Simulation summary

Within r²SCAN, monoclinic Ag$_{2}$In$_{2}$SeS$_{3}$ (space group C2, no. 5) is found to have a shear modulus μ of 15 GPa and a Young's modulus of 40 GPa.
MgIn2S4 (space group Fd-3m) (temperature: 600, doping: 19) was studied in r²SCAN, where its electron Fermi-surface complexity factor (carrier density 10¹⁹ cm⁻³, T = 600 K) equals 2.9, its n-type power factor anisotropy at 600 K (best-axis peak over worst-axis value at the same doping) equals 1.0, its p-type complexity factor N$_{v}$*K* at 600 K and p = 10¹⁹ cm⁻³ equals 4.4 and its p-type PF_best/PF_worst at 600 K and the optimal doping for the best axis equals 1.0.
MnIrS4 (space group P21/c) was studied in r²SCAN, where its density equals 7.32 g/cm^3, its energy above the lowest-energy combination of other phases equals 109 meV/atom, its cohesion energy equals 4.24 eV atom⁻¹ and its D(E$_{F}$) equals 0.09 per eV per atom.
cubic Fe$_{5}$Co$_{3}$ (space group Im$\bar{3}$m, no. 229) was studied in r²SCAN, where its K$_{0}$ equals 207 GPa.
Within r2SCAN+U+rVV10, monoclinic LiMnCl$_{3}$ (space group C2/m, no. 12) is found to have a density of 2.71 g/cm^3 and an energy above the lowest-energy combination of other phases of 19 meV/atom.
Within r²SCAN, orthorhombic SrZnSb$_{2}$(401) (space group Pnma, no. 62) is found to have a surface formation energy of 0.4 J/m2.
Within r²SCAN, rhombohedral Cd$_{2}$ScSbO$_{6}$ (space group R3, no. 146) is found to have a ΔH$_{f}$ of -2.1 eV atom⁻¹.
Within HSE06, orthorhombic cesium nitrate (space group Pmmn, no. 59) is found to have a computed band gap E$_{g}$ of 5.1 eV.
trigonal TlHfSe$_{2}$ (space group P$\bar{3}$m1, no. 164) was studied in r2SCAN+rVV10, from the Fermi surface, where its average Drude plasma frequency equals 3.78 eV.
hexagonal SrCu$_{3}$Si$_{2}$(11$\bar{2}$1) (space group P6/mmm, no. 191) was studied in r²SCAN, where its surface formation energy equals 0.7 J/m2.
pyroxene-type BiGaO$_{3}$ was studied in r²SCAN, where its density equals 7.79 g/cm^3, its energy above the lowest-energy combination of other phases equals 16 meV/atom and its cohesion energy equals 4.41 eV atom⁻¹.
orthorhombic La$_{2}$Zn$_{5}$Sn (space group Cmcm, no. 63) was studied in r²SCAN, where its K$_{0}$ equals 71 GPa.
rhombohedral InSiSe$_{3}$ (space group R$\bar{3}$, no. 148) was studied in HSE06, where its computed band gap E$_{g}$ equals 1.7 eV.
triclinic Cu$_{3}$ZnV$_{4}$O$_{14}$ (space group P1, no. 1) (temperature: 300) was studied in Boltzmann equation in PET-OMat, on a structure that the potential relaxed and DFT didn't, where its average fractional linewidth Γ/ω at T = 300 K from the phonon BTE with an ML potential equals 5.82 %, its ratio of coherences' conductivity κ$_{C}$ to total lattice thermal conductivity at 300 K (Boltzmann equation, machine-learned force field) equals 42.25 %, its 4ph share of the total scattering rate of heat-carrying phonons at 300 K (phonon BTE with an ML potential) equals 26.8 % and its phonon mean free path at 50% cumulative lattice thermal conductivity at 300 K (BTE, machine-learning potential) equals 5.9 nm.
KAgCd (space group Imm2) was studied in anisotropic Eliashberg theory in r2SCAN, where its superconducting transition temperature from anisotropic Eliashberg theory with the r2SCAN functional equals 0.0 K.
orthorhombic Li$_{2}$Tl$_{2}$GeTe$_{4}$ (space group Fmm2, no. 42) was studied in HSEsol, where its computed smallest valence-to-conduction band separation at the same k-point equals 0.89 eV and its density equals 6.56 g/cm^3.
orthorhombic WFeB (space group Pnma, no. 62) was studied in r2SCAN+DMFT at 600 K with a fixed double counting, paramagnetic, with an assumed rate for phonons, where its DMFT resistivity at 600 K equals 86 μΩ-cm.
Within r2SCAN+rVV10, wittichenite-type Cu$_{3}$SbS$_{3}$ is found to have a shear modulus μ of 18 GPa and a Young's modulus of 48 GPa.
Within r2SCAN+U, with HSE06's ε∞, monoclinic Li$_{2}$Cr(CO$_{3}$)(PO$_{4}$) (space group P2$_{1}$, no. 4) is found to have a wavenumber of the highest vibrational mode at the Brillouin zone center with TO–LO splitting of 1711 cm-1.
Ca2AlCrO5 (space group Ima2) was studied in r2SCAN+U, where its density equals 3.75 g/cm^3 and its energy above the lowest-energy combination of other phases equals 2 meV/atom.
orthorhombic rubidium chromate (space group Pnma, no. 62) was studied in HSE06 with independent particles, at long wavelengths, where its HSE06 independent-particle birefringence in the long-wavelength limit equals 0.014 and its long-wavelength refractive index (HSE06-IPA) equals 1.80. Measurements on it find a refractive index of 1.71 (orthorhombic, at 589 nm).
cubic RhAsS(210) (space group P2$_{1}$3, no. 198) was studied in r2SCAN+rVV10, where its surface formation energy equals 1.9 J/m2.
Within r²SCAN, orthorhombic Sc$_{5}$Sb$_{4}$Te (space group Immm, no. 71) is found to have a net spin moment of 0.0 μB per atom.
Within r2SCAN+rVV10, the (230) surface of AgHg2GaS4 (space group Pmn21) (remark: perhaps lowered by a distortion) is found to have a surface formation energy of 0.4 J/m2.
monoclinic SrCa$_{3}$Sn$_{4}$O$_{12}$ (space group Pm, no. 6) was studied in HSE06, where its computed band gap E$_{g}$ equals 4.1 eV.
Y5Co2Au (space group I4/mcm) was studied in r2SCAN, from the optical spectrum, where its ω$_{p}$,intra equals 1.40 eV.
The (01-18) surface of MgHgTe2 (space group R3m) was studied in r²SCAN, where its surface formation energy equals 0.3 J/m2.
tetragonal Ti$_{3}$Pd$_{2}$ (space group P4/mmm, no. 123) was studied in PBEsol, where its ΔH$_{f}$ equals -0.4 eV atom⁻¹.
Within r2SCAN+rVV10, tetragonal Mg$_{2}$SeS (space group P$\bar{4}$m2, no. 115) is found to have a hydrostatic charge constant (d$_{h}$) of 0.0 pC/N, a highest piezoelectric charge constant in shear of 10.1 pC/N and a maximum thickness-shear mode (TSM) coupling k² of 4.8 %.
ZnAlPSe (space group Pmm2) was studied in DD-r2SCANH with spin-orbit coupling, where its DD-r2SCANH minimum direct gap minus fundamental gap equals 0.48 eV.
Within r²SCAN, NaPt5Be4 (space group P4/mmm) is found to have a density of 13.60 g/cm^3, an energy above the lowest-energy combination of other phases of 1 meV/atom, a cohesion energy of 5.15 eV atom⁻¹ and a D(E$_{F}$) of 0.21 per eV per atom.
Within r²SCAN, tetragonal Y$_{2}$RuGa$_{4}$Si$_{2}$ (space group I4/mmm, no. 139) is found to have a Drude plasma frequency calculated with r2SCAN of 3.97 eV, a line resistivity at 8 nm linewidth and 300 K (square cross-section, r2SCAN) of 51.4 μΩ-cm, an electrical resistivity due to phonon scattering at 77 K, calculated with Ziman's formula and the r2SCAN functional of 6.84 μΩ-cm, a Drude relaxation time at 300 K (r2SCAN) of 7.3 fs, a relative temperature coefficient of the electron-phonon resistivity, d(ln ρ)/dT, at 300 K of 0.362 % per K and a resistivity ratio of the least conductive to the most conductive direction at the r2SCAN level of 1.82.